Simulation summary

According to DD-r2SCAN, Ge on N's site in beta-Si3N4 [P63/m] (on the N site with 3 Si neighbours at a mean 1.74 Å, net spin 0 μB at charge +3 and 1 μB at charge +2, in a metastable form at charge +2) (remark: it has rearranged away from the named sites; one charge is never the lowest (negative U); such values missed their lab check) has a vertical optical emission energy, conduction band to defect, charge +3 before capture of 4.07 eV, a vertical photoionization energy for electron emission from charge state +2 of 6.60 eV, a vertical transition energy for radiative hole capture, initial charge state +2 of 0.36 eV and a vertical hole photoionization energy of the defect in charge state +3 of 2.88 eV.
According to HSE06, a pair made of indium at the hafnium position and a missing oxygen atom (In_Hf–v_O) in baddeleyite-type HfO2 (3-coordinate O site, mean O–Hf bond length 2.08 Å, spin-only moments 1 μB (charge +2) and 0 μB (charge +1)) (remark: such energies were too low in their lab check) has a vertical optical emission energy, conduction band to defect, charge +2 before capture of 4.12 eV.
At the HSE06 level, In on Zr's site in monoclinic ZrO2 [P21/c] (net spin 1 μB at charge 0 and 0 μB at charge -1) (remark: the same atoms are lower as another defect; such energies were too low in their lab check) shows a vertical optical emission energy, conduction band to defect, charge 0 before capture of 3.16 eV.
According to HISS, Os on Ga's site in InGaZnO4 [P2/m] (with its cations ordered, net spin 1 μB at charge +2 and 0 μB at charge +1) (remark: the spin is unsure; such values missed their lab check) has a vertical optical emission energy, conduction band to defect, charge +2 before capture of 0.65 eV, a vertical photoionization energy for electron emission from charge state +1 of 2.70 eV, a vertical transition energy for radiative hole capture, initial charge state +1 of 1.34 eV and a vertical hole photoionization energy of the defect in charge state +2 of 3.40 eV.
According to DD-r2SCAN, a pair made of an interstitial fluorine atom and an interstitial hydrogen atom (F_i–H_i) in alpha-quartz SiO2 (total magnetic moment 1 μB for q = +1 and 0 μB for q = 0, metastable configuration at q = 0) (remark: such values missed their lab check) has a vertical optical emission energy, conduction band to defect, charge +1 before capture of 6.17 eV, a vertical photoionization energy for electron emission from charge state 0 of 10.30 eV, a vertical transition energy for radiative hole capture, initial charge state 0 of 0.28 eV and a vertical hole photoionization energy of the defect in charge state +1 of 4.41 eV.
At the HISS level, platinum at the gallium position (Pt_Ga) in beta-Ga2O3 [C2/m] (6-coordinate Ga site, mean Ga–O bond length 2.00 Å, spin-only moments 1 μB (charge 0) and 0 μB (charge -1)) (remark: the host also self-traps holes; such values missed their lab check) shows a vertical transition energy for radiative hole capture, initial charge state -1 of 3.13 eV.
According to HSE06, substitutional palladium (Pd_Si) in Si-I (net spin moment: 1 μB for charge +1, 0 μB for charge 0) (remark: the spin is unsure; such energies were too low in their lab check) has a vertical optical emission energy, conduction band to defect, charge +1 before capture of 0.62 eV, a vertical photoionization energy for electron emission from charge state 0 of 0.98 eV, a vertical transition energy for radiative hole capture, initial charge state 0 of 0.16 eV and a vertical hole photoionization energy of the defect in charge state +1 of 0.52 eV.
According to HISS, aluminum at the silicon position (Al_Si) in Si2N2O [Cmc21] (net spin moment: 2 μB for charge +1, 1 μB for charge 0) (remark: such values missed their lab check) has a vertical optical emission energy, conduction band to defect, charge +1 before capture of 5.75 eV and a vertical hole photoionization energy of the defect in charge state +1 of 1.68 eV.
At the DD-r2SCAN level, an interstitial carbon atom (C_i) in wurtzite AlN (total magnetic moment 1 μB for q = -1 and 0 μB for q = -2, metastable configuration at q = -2) (remark: such values missed their lab check) shows a vertical optical emission energy, conduction band to defect, charge -1 before capture of 0.27 eV, a vertical photoionization energy for electron emission from charge state -2 of 2.47 eV, a vertical transition energy for radiative hole capture, initial charge state -2 of 4.18 eV and a vertical hole photoionization energy of the defect in charge state -1 of 6.38 eV.
At the HSE06 level, beryllium at the indium position (Be_In) in bixbyite In2O3 [Ia-3] (6-coordinate In site, mean In–O bond length 2.19 Å, spin-only moments 2 μB (charge +1) and 1 μB (charge 0)) (remark: the same atoms are lower as another defect; such energies were too low in their lab check) shows a vertical optical emission energy, conduction band to defect, charge +1 before capture of 0.63 eV.
At the HISS level, an interstitial hydrogen atom (H_i) in α-Ge (net spin moment: 0 μB for charge +1, 1 μB for charge 0) (remark: one charge is never the lowest (negative U); such values missed their lab check) shows a vertical optical emission energy, conduction band to defect, charge +1 before capture of 0.11 eV, a vertical photoionization energy for electron emission from charge state 0 of 0.22 eV, a vertical transition energy for radiative hole capture, initial charge state 0 of 0.84 eV and a vertical hole photoionization energy of the defect in charge state +1 of 0.95 eV.
At the HISS level, selenium at the oxygen position (Se_O) in α-Al2O3 [R-3c] (net spin moment: 0 μB for charge +4, 1 μB for charge +3) (remark: it has rearranged away from the named sites; one charge is never the lowest (negative U); an unsure charge correction; such values missed their lab check) shows a vertical optical emission energy, conduction band to defect, charge +4 before capture of 3.34 eV, a vertical photoionization energy for electron emission from charge state +3 of 7.81 eV, a vertical transition energy for radiative hole capture, initial charge state +3 of 1.64 eV and a vertical hole photoionization energy of the defect in charge state +4 of 6.10 eV.